DFT results

r2SCAN gives a dilute P dopant in CsCl-type YRh a ΔH$_{sol}$(P on Rh site) of -1.81 eV, a heat of solution of phosphorus on the rhodium sublattice at the solubility limit of 1.60 eV, a P_Rh defect relaxation volume ΔV$_{rel}$ of 1.8 Å3 and an E$_b$(P_Rh–vacancy) of 0.27 eV.